DFT results

1. Ba₂Sr₃Ga₅Sn (P6̄m2, No. 187): r²SCAN states at the Fermi level per eV per atom of its element (Ba 5d) 0.14, states at the Fermi level per eV per atom of its element (Sr 4d) 0.17, states at the Fermi level per eV per atom of its element (Ga 4s) 0.017, states at the Fermi level per eV per atom of its element (Ga 4p) 0.20, states at the Fermi level per eV per atom of its element (Sn 5s) 0.004, states at the Fermi level per eV per atom of its element (Sn 5p) 0.24
2. La₄AuZn₃ (P4/mmm, No. 123): r²SCAN shear modulus 25.8 GPa, Young's modulus 66.7 GPa, Poisson ratio 0.29, density 7.42 g/cm³, hydrostatic bulk modulus 54.1 GPa, universal anisotropy index 0.32